First-principles data

bond scission in a free Al(O2CH)2 molecule to form Al(O2CH) and O2CH was studied in r²SCAN-D4//ωB97X-D3(BJ) (remark: not checked against measurements), where its bond cleavage energy at 0 K equals 3.93 eV.

Within ωB97M-V//ωB97X-D3(BJ), HfH3(SH) → HfH2(SH) + H (gas phase) (remark: not checked against measurements) is found to have a bond cleavage energy at 0 K of 3.37 eV.

Within PBE0-D3(BJ)//ωB97X-D3(BJ), the gas-phase dissociation WO2(OH) → WO(OH) + O (remark: not checked against measurements) is found to have a bond cleavage energy at 0 K of 7.04 eV.

the gas-phase dissociation WCl5(OEt) → WCl4(OEt) + Cl was studied in B2GP-PLYP-D3(BJ)//ωB97X-D3(BJ) (remark: not checked against measurements), where its bond cleavage energy at 0 K equals 2.51 eV.